DFT results

[DFT (r2SCAN)] Ta6Ir2Pt5Sn7 (P1): computed electronic band gap = 1.20 eV
[r2SCANh] Pb16PdZr4Ti11O48 (Fmm2): net magnetic moment μ = 0.00 μ_B/atom
[DFT (r2SCAN)] Ta4C3N (Pm-3m), (100) face: adsorption energy of the undissociated CH4 molecule with the r²SCAN meta-GGA = -0.10 eV
[DFT (r2SCAN)] Mo13C10 (Imm2), no spin: mean atomic volume = 11.1 Å³/atom